Computed values

the reaction Al(CH3)Cl2* → AlCl2* + CH3* on Al/Cu-terminated θ-CuAl2(101) | r2SCAN+rVV10//rev-vdW-DF2 (remark: the same calculation in rev-vdW-DF2 missed its lab check) | activation barrier from the adsorbed reactant 0.59 eV | energy of the transition state relative to the gas-phase reactant -1.04 eV
A-type La$_{2}$O$_{3}$, pair made of O-site F and La-site Zr, charge +2, on the O site with 6 La at 2.73 Å, atom: F with 5 La at 2.65 to 2.89 Å, 6 O at 2.96 to 3.18 Å and 1 Zr at 3.19 Å, part of the defect | HSE06 ΔSCF on r2SCAN geometries (remark: such values missed their lab check, which had only other elements) | core-level F 1s binding-energy shift (relative to F on O's site at charge +1) -0.13 eV
amorphous Al2O3 with 7.2 F per nm², C atom (bonded to H and 2 C; one of 3 alike) of intact adsorbed MgCp2, coverage 0.90 per nm² | HSE06 ΔSCF on r2SCAN+rVV10 geometries (remark: not checked against measurements; one small patch, and a learned potential made the glass; the surface is metastable, as it has a lower form; partly dissociated, with a bond stretched by over 18%; a bond of the surface opens) | core-level C 1s binding-energy shift (relative to C bonded to H, 2 C and Mg in gaseous MgCp2) 0.81 eV
Ge, pair made of substitutional Bi and a monovacancy, at the measured lattice, charge 0, spin 1/2, about Cs symmetry, nucleus: Ge with 4 Ge at 2.44 to 2.46 Å, 4.18 Å from the atom with the most spin, mean of 2 alike | r2SCAN on HSE06 geometries (remark: probably depends on the cell's size; sensitive to the k-mesh; rough, as it's sensitive to the k-mesh; the isotropic part lacks core polarization) | isotropic ⁷³Ge hyperfine coupling a -4.07 MHz | axial ⁷³Ge hyperfine coupling b (A∥ = a + 2b) -1.18 MHz
reactant adduct in the vapor-phase ligand-exchange step W(CH$_{3}$)$_{3}$Cl$_{3}$ + Al(CH$_{3}$)$_{3}$ → W(CH$_{3}$)$_{4}$Cl$_{2}$ + Al(CH$_{3}$)$_{2}$Cl, S = 0 | ωB97M-V//ωB97X-D3(BJ) (remark: not checked against measurements) | enthalpy at 298 K relative to the separated reactants -37.3 kJ/mol
monoclinic HfO2 (space group P21/c), Ta on Hf's site next to interstitial H, net spin 0 μB at charge 0 and 1 μB at charge -1 | DD-r2SCAN (remark: such values missed their lab check) | relaxation energy (charge 0, from the geometry of charge -1) 0.95 eV | Huang Rhys factor (charge 0, from the geometry of charge -1) 19 | effective phonon energy (charge 0, along the 0/-1 configuration coordinate) 42 meV | relaxation energy (charge -1, from the geometry of charge 0) 0.91 eV | Huang Rhys factor (charge -1, from the geometry of charge 0) 19 | effective phonon energy (charge -1, along the 0/-1 configuration coordinate) 41 meV
amorphous SiOCN with 11 at.% H (Si$_{40}$O$_{40}$N$_{18}$C$_{10}$H$_{14}$ model), reaction Si-O + HBr → Si-Br + H-O of one molecule with one Si-O bond, one scissile bond of 1.63 Å selected for a low-lying transition state, with 4 O around the target Si and 2 Si around the leaving O, whose other bond is at 144° to it | rev-vdW-DF2 on r2SCAN+rVV10 geometries (remark: not checked against measurements; the glass is a bond-switching model) | energy of the molecule beside the bond before it reacts (relative to the free gas and the empty glass) -0.60 eV
the reaction AlI3* → AlI2* + I* on Al/Sc-terminated Al3Sc(111) precovered with 4.3 N(CH3)2 per nm², 1.16 nm² cell | harmonic transition-state theory on r2SCAN+rVV10//rev-vdW-DF2 (remark: the same calculation in rev-vdW-DF2 missed its lab check on clean surfaces' barriers; an adsorbed state may be short-lived; the layer rearranges into a higher form than its reference, and a lower one may exist; may be too fast, as any rise to the separated fragments isn't counted) | log10 of the forward rate constant in s⁻¹ (200 °C) 3.9 | log10 of the forward rate constant in s⁻¹ (300 °C) 5.5 | log10 of the forward rate constant in s⁻¹ (400 °C) 6.6
(0001) face of wurtzite-structure ZnO after hydroxylation, carrying 5.6 OH bridges per nm², O atom (in C4H13N2OSn; bonded to H and Sn, and to Zn of the surface; donating an H bond to O) of the adsorbed product of the step O-Sn(NMe2)3* + H2O → O-Sn(NMe2)2(OH)* + HNMe2 (earlier: Sn(NMe2)4 binds at O-H and loses NMe2 as HNMe2), surface coverage 0.92 nm⁻² | HSE06 ΔSCF on r2SCAN+rVV10 geometries (remark: not checked against measurements; the slab has an unscreened polarization field; the product may have lower forms) | core-level O 1s binding-energy shift (relative to O bonded to 2 H in gaseous H2O) -5.78 eV
CH3CH2I adsorbed on Mo(110) precovered with 2.3 (Cp) per nm², 1.75 nm² cell | r2SCAN+rVV10//rev-vdW-DF2 (remark: the same calculation in rev-vdW-DF2 missed its lab check on clean surfaces) | adsorption energy (negative if bound) -1.43 eV
gaseous Pb(OH), name: hydroxolead | binary-encounter-Bethe (BEB) theory on G0W0 levels//ωB97X-D3(BJ) (remark: not checked against measurements; too low, as an outer core shell is left out) | electron energy at the peak of the ionization cross section 59 eV
a single Sn adatom on monolayer 1T-SnS2 | rev-vdW-DF2 (remark: the same calculation in r2SCAN+rVV10 missed its lab check on metal adatoms) | adsorption energy from the free atom (negative if bound) -2.866 eV
reaction Ti(N(CH3)2)2Cl2(g) + 4 SiH4(g) → TiSi2(s) + 2 CH3NCH2(g) + 2 SiH3Cl(g) + 6 H2(g) | RPBE//rev-vdW-DF2 (remark: this method missed its lab check, putting depositions too far uphill) | electronic reaction energy 2.67 eV | reaction free energy with each gas at 1 bar (200 °C) -0.67 eV | reaction free energy with each gas at 1 bar (300 °C) -1.26 eV | reaction free energy with each gas at 1 bar (400 °C) -1.87 eV
HfZrO4 (space group Pc), Ti on Hf's site next to Y on Hf's site, polar orthorhombic phase, Hf and Zr in alternate (001) planes, charge 0, spin 1/2, about C1 symmetry, nucleus: Zr with 7 O at 2.03 to 2.29 Å, 2.27 Å from the atom with the most spin | DD-PBE0 on HSE06 geometries (remark: hardly checked against measurements for such a metal; a lower, rearranged state exists; the isotropic part lacks core polarization) | axial ⁹¹Zr hyperfine coupling b (A∥ = a + 2b) -0.53 MHz
Ir(111) with no preadsorbed species, band of the symmetric Si-C stretch of CH3 bonded to Si (one mode per cell) at the reacting site after the step SiHMe3 → SiMe3* + H*, 1.0 nm² per periodic cell | r2SCAN+rVV10 (remark: the product may have lower forms) | mean length of the stretching bonds 1.881 Å | Cartesian force constant between the bond's two atoms (along the bond) 13.5 eV/Å²
cubic SrTiO$_{3}$ (Pm-3m) with Y/(Y+Sr) = 6.25% (1.0×10²¹ cm⁻³), neutral dopants on a regular lattice, r2SCAN cell of the dopant-free crystal, SOC off | r²SCAN (remark: the same calculation in HSE06 missed its lab check; forms that distort the whole host were lower) | optical effective mass (undoped host with as many electrons in rigid bands) 0.737 m_e | unscreened plasma energy (undoped host with as many electrons in rigid bands) 1.40 eV